When the (101) face of Ta3WRu2 (space group P4/mmm, #123) (12.0 Å thick film) is calculated with DFT (PBEsol), the work function is 4.39 eV.

We ran DFT (PBEsol) on Ba2Ge6Te7Se (space group Cm, #8) and found that its average distance from Se to the nearest atom is 2.571 Å and its average distance from Te to the nearest atom is 2.746 Å.

We ran MGGAC on Ba2HfO4 (space group I4/mmm) and found that its computed electronic band gap is 4.00 eV.

We ran r2SCAN-L on LaSc3Al8 (space group Cm, #8) and found that its electronic DOS in a window of about ±0.4 eV centered on the Fermi energy is 0.568 states/eV per atom.

We ran HSE06 hybrid DFT on substitutional copper on the nickel site in Rh7Ni (space group Fm-3m, #225) (1/4 substitution) (remark: doubtful) and found that its substitution energy is 0.44 eV.

When a neutral calcium-on-rubidium antisite in Rb2CaNiF6 (space group Fm-3m, #225) (supercell of 30 atoms) is calculated with PBE0, the computed widest DOS gap near the Fermi level EF is 2.977 eV, the computed HOMO-LUMO gap is 0.391 eV, the total spin magnetic moment of the cell is 5 Bohr magnetons and the max. atomic spin moment ms is 1.806 Bohr magnetons.

We ran vdW-DF2 on the (11-20) face of NaF3 (space group R-3m, #166) (7.4 Å thick film) and found that its E_vac − E_CBM is 6.95 eV.

We ran PET-OMat-S (machine-learned potential) on the (100) face of Zr2Te (space group C2/m, #12) (22.8 Å thick film) and found that its surface energy is 0.67 J m⁻².